DFT results

MgZn5S5Te (P3m1, trigonal)
functional: DFT-HSE06
calculated largest gap near EF: 1.242 eV
calculated energy gap between occupied and unoccupied states: 1.242 eV

Pb6Te3SeBr4 (P1, triclinic)
functional: DFT-r2SCAN
harmonic mean of the directional hole effective masses: 0.397 m_0
mixing energy relative to Pb3Te2Br2 and Pb3Se2Br2 in the C2/m structure: 4.201 meV per atom